AsNiO2 in P1
functional: r²SCAN+U
distance to the next valence band of its spin: 0.44 eV

CoNpS3Tl in Cmcm
functional: r2SCAN
distance to the next valence band of its spin: 0.10 eV

CrO6SnZr in P42nm
functional: r²SCAN+U
distance to the next valence band of its spin: 0.00 eV

Ba2F6O2 in P-1
functional: r2SCAN
distance to the next valence band of its spin: 0.10 eV

CuF6Hf in C2/m
functional: r2SCAN
distance to the next valence band of its spin: 0.85 eV

F6FeInK in C2/c
functional: r²SCAN+U
distance to the next valence band of its spin: 0.00 eV
distance to the valence top of the other spin: 1.93 eV

Br6K4Mn in R-3c
functional: r²SCAN+U+rVV10
distance to the next valence band of its spin: 0.00 eV

C8H9CuF8N4Sb in P4/nmm
functional: r²SCAN+rVV10
distance to the next valence band of its spin: 0.07 eV

CaO6U2 in Immm
functional: r²SCAN+U
distance to the next valence band of its spin: 0.00 eV

Ba3CaRu2O9 in P-3m1
functional: r2SCAN
distance to the next valence band of its spin: 0.03 eV

Cl6LiSnV in P-31c
functional: r²SCAN+U
distance to the next valence band of its spin: 0.33 eV

Cl5MoSTl2 in I4mm
functional: r²SCAN+U+rVV10
distance to the next valence band of its spin: 0.21 eV

CrFLi2O2 in P-3m1
functional: r²SCAN+U
distance to the next valence band of its spin: 0.05 eV

Cl6H2Sb in C2/c
functional: r²SCAN+rVV10
distance to the next valence band of its spin: 0.17 eV

Cl4Np2O3 in P-1
functional: r²SCAN+rVV10
distance to the next valence band of its spin: 0.00 eV

Tl2Mn(H2P2O7)2·2H2O in P-1
functional: r²SCAN+U
distance to the next valence band of its spin: 0.05 eV
distance to the valence top of the other spin: 1.52 eV